Simulation summary

Compound & Space group & Case & Theory & Remark & Substitution energy [eV] \\
\hline
Te₂As₂S & - & Sb dopant on a Te site (site 1 of 2) in a sheet, 1 in 12 & HSE06 hybrid DFT & doubtful: it includes the strain energy of another functional's geometry & 0.75 \\
CdGePAs & C2 & Al substituting for Ge, 1 in 10 & GGA-PBEsol & doubtful & -0.38 \\
Sr₂SnO₄ & No. 138 & Cd dopant on a Sr site, 1 in 8 & WC & - & 4.33 \\
K2SrThSe4 & P2/m & La substituting for Th, 1 in 4 & r²SCAN+SOC & doubtful: it includes the strain energy of another functional's geometry & 1.27 \\
PbSnS₂ & No. 166 & In dopant on a Sn site, 1 in 7 & optB88-vdW & - & 0.26 \\
TiNb2Mo3 & P4/mmm & Ta substituting for Nb, 1 in 8 & rev-vdW-DF2 & doubtful: it includes the strain energy of another functional's geometry & -0.13 \\
ZrCuGe₂ & No. 129 & Si dopant on a Ge site (4-fold site), 1 in 16 & r2SCAN meta-GGA & - & -0.09 \\
CdSn₃Te₄ & No. 123 & Sb dopant on a Sn site (site 1 of 2), 1 in 12 & DFT-LDA & doubtful: it includes the strain energy of another functional's geometry & 0.57 \\
MgCd₂Zn₃Se₆ & No. 8 & Sb dopant on a Cd site (site 2 of 2), 1 in 6 & HSE06 hybrid DFT & doubtful: a missing or small moment may come from starting with too little spin, or none & 3.21 \\
TiV₂Ir & No. 216 & Nb dopant on a vanadium site (next to 4 Ti and 4 V), 1 in 16 & SevenNet-l3i5 (machine-learned potential) & - & 0.22 \\
Sb₂S₂Se & No. 12 & P dopant on a S site (3-fold site), 1 in 12 & rVV10 & - & 1.44 \\
LiBiF₄ & No. 88 & Cl dopant on a F site, 1 in 16 & GGA-PBEsol & - & 2.39 \\
Ca₂SnO₄ & No. 55 & Ga dopant on a Sn site, 1 in 8 & GGA-PBEsol & - & 2.19 \\
FePd5Sb & P4/mmm & Co substituting for Fe, 1 in 4 & r2SCAN meta-GGA & doubtful: it includes the strain energy of another functional's geometry & 0.56 \\
InAl2P3 & Cc & S substituting for P (site 3 of 3), 1 in 24 & DFT-LDA & doubtful: it includes the strain energy of another functional's geometry & -0.12 \\
Sr3Ga2As4 & C2/m & Zn substituting for Ga, 1 in 6 & SevenNet-0 (machine-learned potential) & - & 0.17 \\
GeAs2Te4 & R-3m & Cu substituting for Ge, 1 in 4 & r²SCAN+rVV10 & - & 0.34 \\
Fe₆Ga₂N & No. 123 & O dopant on a N site, 1 in 4 & OFR2 & doubtful: it includes the strain energy of another functional's geometry & -0.57 \\
Sr₂Pt₃ZnGe₄ & No. 21 & Sn dopant on a Ge site (site 3 of 3), 1 in 12 & GGA-PBEsol & - & -0.13 \\
B5N2P2As & I-4m2 & Zn substituting for B (next to 2 N), 1 in 25 & rev-vdW-DF2 & doubtful: it includes the strain energy of another functional's geometry & 0.55 \\
La3In4Ge & I4/mcm & Sb substituting for Ge, 1 in 4 & r2SCAN meta-GGA & - & -1.10 \\
Mg₂Rh₅B₂Ge & No. 127 & Ga dopant on a Ge site, 1 in 4 & GGA-PBEsol & - & -0.21 \\
InSiTe₃ & - & Ge dopant on an In site in a sheet, 1 in 6 & r2SCAN meta-GGA & - & 1.39 \\
CaY₃ & No. 194 & Hf dopant on a Ca site, 1 in 6 & r²SCAN+SOC & doubtful: it includes the strain energy of another functional's geometry & -0.17 \\